When Ge on the Ta site (Ge_{Ta}) in monoclinic KTO (C2/m) (1 in every 6 substituted) is calculated with hybrid DFT (HSE06), the length of lattice vector a is 10.51 Å, the unit-cell parameter b is 3.815 Å, the unit cell dimension c is 7.557 Å, the average bond length at the dopant site (6 nearest neighbors) is 1.907 Å and the relative change in mean atomic volume is -1.764 %. When the hexagonal YRhZn (10-10) surface (P-62m) (18.3 Å slab) is calculated with r²SCAN+rVV10, the E_surf is 1.7 J/m2. We ran DFT (PBEsol) on the cubic Y6In2N (111) surface (Fm-3m) (11.1 Å slab) and found that its average DOS within approximately ±0.2 eV of the Fermi level is 1.071 states/eV per atom. We ran DFT (LDA) on Hf on the Y site (Hf_{Y}) in β-yttrium pyrosilicate (1 in every 6 substituted) and found that its theoretical maximum gap around the Fermi energy is 4.355 eV and its theoretical energy separation between the highest filled and lowest empty states is 0.000 eV. When tetragonal Zn4CdIn3Ga4 (I4mm) is calculated with vdW-DF3-opt2, the mean atomic volume is 20 Å³ per atom. When the monoclinic ScBi3O6 (010) surface (P2_1/c) (6.2 Å slab) is calculated with hybrid DFT (HSE06), the theoretical min. direct gap is 3.500 eV. When tetragonal ordered CdGe0.5Si0.5P2 (I-4) is calculated with DFT (PBEsol), the conduction-band effective mass is 0.24 mₑ. We ran PET-MAD-S 1.6 (machine-learned potential) on a neutral Sn-on-La antisite in LaSnSe (P4/nmm) (24-atom cell, from the pure elements) and found that its ΔEf is 4.6 eV. When the orthorhombic LaIr2Al3 (110) surface (Cmcm) (18.5 Å slab) is calculated with r²SCAN+D3(BJ)-ATM, the workfunction is 3.3 eV. When the monoclinic LiAuS2 (100) surface (C2/m) (10.1 Å slab) is calculated with MS0, the E_surf is 0.2 J/m2. We ran DFT (PBEsol) on tetragonal CaMgLaAg (P4mm) and found that its average DOS within approximately ±0.4 eV of the Fermi level is 0.842 states/eV per atom. We ran r²SCAN+D3(BJ) on a sheet of orthorhombic palladium tetrafluoride (Cmce) (thickness 1 layer) and found that its E_f is -1.2 eV/atom. We ran DFT (r2SCAN) on hexagonal Nb6FeAs2 (P-62m) and found that its E_f is -0.4 eV/atom. We ran DFT (PBEsol) on the (10-11) surface of MgCu6Zn6 (P6/mmm) (11.4 Å film) and found that its E_surf is 1.4 J/m2. When rhombohedral Ba2Pt6GeAs (R-3m) is calculated with HSEsol, the theoretical bandgap is 0.0 eV. When the orthorhombic PdNi2 (100) surface (Immm) (6.5 Å slab) is calculated with DFT (PBEsol), the E_surf is 2.3 J/m2.